We ran HSE06 on C₁₆H₁₅N₃OS in #2 and found that its calculated VBM–CBM gap is 4.5 eV.
When Bi₃La₆SbAs₂ in #12 is calculated with HSE06, the calculated VBM–CBM gap is 0.0 eV.
When RbHgRu2O8 in C2/m is calculated with HSE06, the calculated VBM–CBM gap is 0.4 eV.
When SrMg4In8 in I4/mmm is calculated with r²SCAN, the calculated VBM–CBM gap is 0.0 eV.